Within r²SCAN-D4//ωB97X-D3(BJ), the gas-phase dissociation PbMe → Pb + CH3 (remark: not checked against measurements; an atom's spin-orbit lowering may be too small) is found to have a bond dissociation energy at 0 K of 1.45 eV.

A surface Ga atom (bonded to 4 O, and to Cl of the adsorbate; 2.1 Å below the adsorbate-free surface's top heavy atom) beside intact adsorbed TiCl4 on bare amorphous InGaZnO4 (coverage 0.86 per nm²) was studied in HSE06 ΔSCF on r²SCAN+rVV10 geometries (remark: its lab check passed, but had no case like this; one small patch, and a learned potential made the glass), where its core-level Ga 2p3/2 binding-energy shift (relative to the substrate's own line) equals 0.62 eV.

Within r²SCAN+rVV10, monoclinic (P21/c) Hf0.5Zr0.5O2 with Sc on 6.25% of the cation sites and compensating vacancies on 1.56% of the O sites (clamped to the polar phase's (001) plane at -2% biaxial strain, in its own lowest orientation, one quasi-random Hf15Zr15Sc2O63 cell) is found to have a mean Bader charge of Sc of 2.10 e, a mean Bader charge of Hf of 2.71 e, a mean Bader charge of Zr of 2.67 e and a mean Bader charge of O of -1.35 e.

Within HSE06 on r²SCAN geometries, an In atom (bonded to 6 O; 3.46 Å from the defect) at interstitial H (charge -1; as H on metal; nearest metals Zn at 1.8 Å, In at 1.9 Å, Zn at 2.5 Å, In at 2.7 Å and Ga at 3.3 Å) in a-In–Ga–Zn–O with cation ratio In:Ga:Zn = 3:1:2 (remark: such values missed their lab check, which had only other elements; a learned potential made the glass; usually not the lowest form at this charge; includes a lasting rearrangement of the glass; the sign means little, as η is near 1) is found to have a quadrupole coupling C_Q of ¹¹⁵In of -198 MHz.

Within r²SCAN, Ir (Fm-3m) ([221] tensile deformation with full transverse and shear relaxation) is found to have a lowest phonon frequency (over a small supercell's wavevectors without the translations, negative if imaginary, at 5% tensile strain) of 1.92 THz.

A Co atom (in C10H8Co; bonded to 10 C, and to Co of the surface) of reacted CoCp2 (split into C10H8Co (on Co) and 2 × H (on Co)) on adsorbate-free Co(0001) (adsorbate coverage of 1.19 per nm²) was studied in RPBE ΔSCF on r²SCAN+rVV10 geometries (remark: its lab check passed, but had no case like this; other products may be lower; less sure for a transition metal in a compound), where its core-level Co 2p3/2 binding-energy shift (relative to the substrate's own line) equals 1.18 eV.

[001](110) slip in IrAl (Pm-3m) (2% biaxial compressive strain in the plane) was studied in RPBE on r²SCAN geometries (remark: not checked against measurements), where its unstable stacking fault energy (relaxed only along the normal) equals 1523 mJ/m².

An O atom (neighbours Ga at 1.84 Å (which has 4 O), Zn at 2.11 Å (4 O), Zn at 2.17 Å (4 O), In at 2.19 Å (5 O)) in a-In–Ga–Zn–O with cation ratio In:Ga:Zn = 1:3:6 (quenched sample no. 1, free of defects) was studied in HSE06 ΔSCF on r²SCAN geometries (remark: not checked against measurements; a learned potential made the glass), where its core-level O 1s binding-energy shift (relative to its element's mean in the defect-free film) equals -0.02 eV.

Within r²SCAN on r²SCAN+rVV10 geometries, a C atom (in C12H16HfN; bonded to 3 H and C; one of 2 alike) of the adsorbed product of the step O-Hf(MeCp)2(OMe)* + NH3 → O-Hf(MeCp)2(NH2)* + MeOH (earlier: Hf(MeCp)2Me(OMe) binds at O-H and loses Me as CH4) on α-cristobalite SiO2(101) with 4.9 single silanols per nm² (coverage 0.61 per nm²) (remark: the product may have lower forms) is found to have a Bader charge of C (ground state) of -0.04 e, a Bader charge of C (with the core hole, counting its charge) of -1.11 e, an adsorbate's gain of Bader electrons with the core hole (which overstates the charge transfer) of 0.07 and a range of the initial-state C 1s shifts over the like atoms (highest less lowest) of 0.15 eV.

Within r²SCAN with HSE06 band edges, Bi at the Ga position in alpha-Ga2O3 (remark: spin-orbit coupling matters here, and is left out; a charge may not be stable; the host's gap may be too narrow) is found to have a transition level above valence band (+2/+1) of 2.25 eV, a transition level below conduction band (+2/+1) of 2.39 eV, a transition level above valence band (+1/0) of 2.46 eV and a transition level below conduction band (+1/0) of 2.18 eV.

the Au vacancy on Al-terminated P21/m AuAl(001) (most stable ideal bulk termination, β = 92° cell setting) was studied in PBEsol + transition-state theory with r²SCAN vibrations (remark: the same calculation in r2SCAN missed its lab check on pure metals' adatoms; its lowest form is Au vacancy plus Al on Au's site plus Au on Al's site; a lower path may exist; may depend on the cell's size; this ideal face wouldn't be stable in equilibrium), where its log10 of the defect's own diffusion coefficient in cm²/s at 300 °C (along [010]) equals -12.7.

the aqueous-phase Ge–Ge cleavage reaction of GeH2(GeH3)-GeH3 (a cluster model for Ge) with NH3 (3 more waters included explicitly, 1 mol dm⁻³ etchant, proceeds directly with no adduct) was studied in r²SCAN-D4/SMD//B3LYP-D4 (remark: this method missed its lab check; ωB97M-V's barriers for Ge and SiGe are far above those from measured etch rates), where its Gibbs energy barrier at 25 °C (largest rise from the reactants or any minimum reached first) equals 147.7 kJ/mol and its log10 of the Eyring rate per bond in s⁻¹ (25 °C, 1 mol/L of etchant) equals -13.1.

MoF3 bound to the (001) face of β-Mo2N terminated by both molybdenum and nitrogen was studied in r²SCAN+rVV10//rev-vdW-DF2 (remark: the same calculation in rev-vdW-DF2 missed its lab check), where its adsorption energy (negative if bound) equals -4.90 eV and its formation energy (against Mo(s), HF(g) and H2(g)) equals -3.77 eV.

Within transition-state theory on optB88-vdW//r²SCAN+rVV10, the reaction C6H9* + H2 → hexyne + H* at a full inhibitor layer of 3-hexyne (bound by hexyne → C6H9* + ½ H2; 3.4 per nm²) on clean tungsten (110) surface (cell footprint 1.48 nm², gas pressure set to 10 Pa) (remark: r2SCAN+rVV10 missed its lab check on layers' densities and losses; a barrierless path may exist; a higher saddle may lie on the way; the saddle may be that of another motion) is found to have a Arrhenius activation energy of the reaction from the adsorbed state (250 °C) of 0.75 eV, a log10 of the rate constant of the reaction from the adsorbed state in s⁻¹ (250 °C) of 5.9, a log10 of the reverse rate constant in s⁻¹ (250 °C) of 0.2 and a log10 of the reaction probability per collision (250 °C) of -21.6.

Within PBEsol, the band of the twist of CH2 bonded to two C (one mode per cell) at the reacting site after the step Si-H* + Si(nPr)(OMe)3 → Si-Si(nPr)(OMe)2* + MeOH on H-terminated Si(100)-(2×1) (one H per dimer atom) (1.2 nm² surface cell) (remark: not checked against measurements; the product may have lower forms) is found to have an infrared intensity (per cell, field normal to the surface) of 0.0 km/mol.

Within r²SCAN, Si in the symmetric tilt Σ3(111)/[1-10] GB of fcc Rh (one impurity atom per 0.75 nm²) (remark: this method missed its lab check) is found to have a segregation energy from a substitutional site in bulk Rh (negative if bound) (most stable site) of -0.07 eV.

Within r²SCAN+rVV10, a Pca2_1 HfO2 (101) slab in vacuum (8 cation layers) (P ∥ c, NH2⁻(ads) on the P+ face and H⁺(ads) on the P− face, 1 of each per 36 Å² cell) (remark: not checked against measurements) is found to have an effective coordination number in cation layer 7 (counted from the polarization's positive face) of 6.5 and an effective coordination number in cation layer 8 (counted from the polarization's positive face) of 5.1.

A Ga atom (with a share of the trapped electrons; neighbours O at 1.85, 1.93 and 1.98 Å; nearest metal Ga at 2.41 Å; 4.66 Å from the defect) at interstitial H (charge -1; as a hydroxyl; nearest metals Ga at 2.4 Å, Zn at 2.5 Å, Zn at 2.5 Å, In at 2.5 Å and Zn at 2.6 Å) in amorphous In-Ga-Zn oxide (In:Ga:Zn = 2:1:3) was studied in r²SCAN (remark: such values missed their lab check; a learned potential made the glass; it may ionize in a larger cell; metals trap two of the electrons, and in HSE06 such forms are almost never as stable as charge +1; includes a lasting rearrangement of the glass), where its quadrupole coupling C_Q of ⁷¹Ga equals -31.7 MHz and its field-gradient asymmetry η equals 0.37.

a-InGaZnO (In:Ga:Zn = 1:1:2) with one O atom replaced by N (charge -1, as a nitride ion, with N bonded to Ga at 1.91 Å, Ga at 1.92 Å, Zn at 1.98 Å, Zn at 2.02 Å) was studied in r²SCAN (remark: a learned potential made the glass), where its highest harmonic wavenumber of the defect's atoms, with the host held equals 640 cm-1 and its Bader charge of that N equals -1.59 e.

Within r²SCAN+rVV10, a single Pd adatom on suspended graphene containing a divacancy with its 4 edge atoms alternately replaced by N and O (at the preferred binding site) is found to have a distance from the sheet's mid-plane of 0.00 Å, a Bader charge of Pd of 0.87 e, a Hirshfeld moment of Pd of 0.00 μB, a net spin moment of 0 μB, a shortest Pd-N distance of 1.95 Å and a shortest Pd-O distance of 1.99 Å.

Within transition-state theory on r²SCAN+rVV10, the reaction Ru(CO)3(dmbd·H)* + H2 → RuH(CO)3* + dmbd·H2 on amorphous Ta2O5 with 4.7 OH per nm², carrying the product of O-H* + Ru(dmbd)(CO)3 → O-Ru(CO)3(dmbd·H)* (cell footprint 1.27 nm², gas pressure set to 10 Pa) (remark: not checked against measurements; one patch of a glass that a learned potential made; the precursor's own reaction is doubtful; the slab has a lower form) is found to have a Arrhenius activation energy of desorption of the gaseous product (250 °C) of 0.89 eV, a log10 of the prefactor of desorption of the gaseous product in s⁻¹ (250 °C) of 18.1 and a log10 of the rate constant of desorption of the gaseous product in s⁻¹ (250 °C) of 9.5.

a single Ru adatom on Ru(0001) with 1/4 ML of adsorbed S was studied in r²SCAN+rVV10 (remark: functionals disagree on its spin; the added element's arrangement is assumed), where its distance to the nearest S atom (at the easiest hop's saddle) equals 2.29 Å, its height above the clean surface's outermost atom (at the easiest hop's saddle) equals 0.34 Å, its Bader charge (at the easiest hop's saddle) equals 0.31 e and its magnitude of its Hirshfeld spin moment (at the easiest hop's saddle) equals 1.89 μB.

The vacancy-Cl pair (Vac_Al–Cl_O) in alpha-Al2O3 (charge -2, atom: O with 3 Al at 1.76 to 1.83 Å, 2.1 Å from the defect) was studied in r²SCAN ΔSCF (remark: such values missed their lab check), where its core-level O 1s binding-energy shift (relative to the perfect crystal) equals -2.16 eV, its initial-state part of the O 1s shift (relative to the perfect crystal) equals -2.29 eV and its final-state (screening) part of the O 1s shift (relative to the perfect crystal) equals 0.13 eV.

An O atom (bonded to 4 Hf at 2.08 to 2.49 Å; 3.6 Å from the defect's centre; 4.1 Å into the amorphous HfO2 from the electrode's outer plane) at interstitial N (2.1 Å into the amorphous HfO2 from the electrode's outer plane) in a stack of metal-insulator-metal stack of amorphous HfO2 and amorphous SiO2 with TiN(001) electrodes (oxygen excess of 1.7 nm⁻²) was studied in r²SCAN ΔSCF (remark: atoms' shifts narrowly missed their lab check; one small model of the interface; includes a wider rearrangement of the stack; the oxide's binding energies are probably too high), where its core-level O 1s binding energy (from the Fermi level, calibrated to one measured line) equals 530.87 eV.

a single gas-phase pair of neutral Mn and Se atoms (lowest state found, impact parameter b = 0, vs. E_cm) was studied in scalar-relativistic MP2 (remark: not checked against measurements; less sure, as one determinant describes the pair poorly), where its distance of closest approach (at 100 eV) equals 1.010 Å.

Within r²SCAN, an Cu atom dissolved interstitially in amorphous HfO2 (charge state +1, ground-state site in each structural model, averaged over models) (remark: a learned potential made the glass) is found to have a Bader charge of Cu of 0.70 e and a net spin moment of 0 μB.

Within r²SCAN+rVV10, anatase TiO2 with 1 Nd for Ti and 1 F for O in 8 formula units (lowest arrangement found, stress-free, space group Cm) (remark: not checked against measurements; its symmetry isn't settled; 4f levels left out) is found to have a share of O in the valence band edge of 0.95 and a share of Ti in the conduction band edge of 0.98.

wurtzite AlN with Dy on 4.17% of the cation sites (stress-free, one quasi-random Al46Dy2N48 cell) was studied in LDA (remark: the same calculation in HSE06 missed its lab check; 4f levels left out), where its calculated band gap (counting any defect levels) equals 4.14 eV.

Within ωB97M-V//ωB97X-D3(BJ), the electron-induced loss of a singly charged chlorine cation from gas-phase SbO2Cl leaving neutral SbO2 and 2 free electrons (remark: not checked against measurements) is found to have a thermochemical threshold energy at 0 K of 15.41 eV.

Within r²SCAN, the C-Ti pair (C_i–Ti_Si) in 4H-SiC (4H host, defect with charge 0 and Cs point-group symmetry) is found to have a bond length C-C (at the defect) of 1.340 Å and a net spin moment of 0 μB.

Al in place of one Ni atom 3.8 Å below the Si-terminated NiSi2(111) surface was studied in rev-vdW-DF2 (remark: metastable, as a structure with a displaced host atom lies lower), where its height of Al above the clean surface's top atoms equals -3.69 Å, its displacement of Al from the lattice site equals 0.12 Å, its distance from Al to the nearest Si equals 2.49 Å, its Bader charge of Al equals 1.86 e and its largest displacement of a host atom equals 0.28 Å.

Within HSE06 on r²SCAN geometries, an O atom (bonded to 3 In and 1 Zn; 3.63 Å from the defect) at interstitial H (charge +1; as a hydroxyl; nearest metals Zn at 2.5 Å, In at 2.5 Å, Ga at 2.6 Å, Zn at 2.7 Å and Zn at 3.0 Å) in a-In–Ga–Zn–O with cation ratio In:Ga:Zn = 5:1:6 (remark: such values missed their lab check; a learned potential made the glass; includes a lasting rearrangement of the glass) is found to have a quadrupole coupling C_Q of ¹⁷O of -0.81 MHz.